Computed values

With LAK on r²SCAN geometries, we obtain for a Zn atom (bonded to 4 O; 3.48 Å from the defect) at an O vacancy holding one H (charge -1; as H on metal; the missing O was bonded to 1 In and 3 Zn; nearest metals Zn at 1.7 Å, Zn at 1.9 Å, Zn at 2.6 Å, In at 3.1 Å and Ga at 3.3 Å) in non-crystalline InGaZnO4 (remark: such values missed their lab check; a learned potential made the glass; metals trap two of the electrons, and in HSE06 such forms are almost never as stable as charge +1) a ⁶⁷Zn NMR quadrupolar coupling parameter C_Q of 20.4 MHz.
Calculations on a Zn atom (bonded to 4 O; to 5 O without the defect; 2.22 Å from the defect) at an O vacancy (charge 0; the missing O was bonded to 2 In and 2 Zn; nearest metals Zn at 1.6 Å, In at 2.0 Å, Zn at 2.2 Å, In at 2.6 Å and Zn at 2.7 Å) in amorphous In-Zn oxide (In:Zn = 1:3) with LAK on r²SCAN geometries (remark: such values missed their lab check; a learned potential made the glass; it may ionize in a larger cell) yield a ⁶⁷Zn NMR quadrupolar coupling parameter C_Q of -13.0 MHz.